Computed values

crystal	symmetry	functional	result
Na5PS4F2	Amm2	DFT (r2SCAN)	hole mass (along b) 0.82 m_e; hole mass (along c) 5.0 m_e; hole mass (along a) 8.7 m_e
orthorhombic K2Cd2(SO4)3	-	DFT (r2SCAN)	hole mass (along b) 5.2 m_e
C4H8AgNO2S	P212121	r2SCAN+rVV10	hole mass (along b) 2.6 m_e; hole mass (along a) 3.6 m_e; hole mass (along c) 9.1 m_e
KBa2Ga2F11	I4/mmm, #139	DFT (r2SCAN)	hole mass (in the ab plane) 8.6 m_e
KGdO2	P6_3/mmc, #194	DFT (r2SCAN)	hole mass (in the ab plane) 2.8 m_e; hole mass (along c) 33 m_e
Tl2CdBr3F	Immm, #71	r2SCAN+rVV10	hole mass (along a) 0.54 m_e; hole mass (along b) 0.55 m_e; hole mass (along c) 1.2 m_e
LiFeGaF6	P4_2nm, #102	r2SCAN+U	hole mass (along c) 36 m_e
Ba2DyPaS6	P2_1/c, #14	r2SCAN+rVV10	hole mass (at 17° from the normal to the ab plane) 3.1 m_e; hole mass (at 17° from a) 3.9 m_e; hole mass (along b) 4.8 m_e